Formula  Case  Theory  Wiberg bond order from Ir to the ligand's carboxyl O  Lowest Wiberg bond order from Ir to water  Highest Wiberg bond order from Ir to water
aqueous [Ir(C2O4)(H2O)4]⁺ ion  octahedral, singlet, ligand bound by 2 carboxyl O; ligand, in any protonation state: oxalate  ωB97M-V/SMD//B3LYP-D4 with no outer waters  0.47  0.33  0.38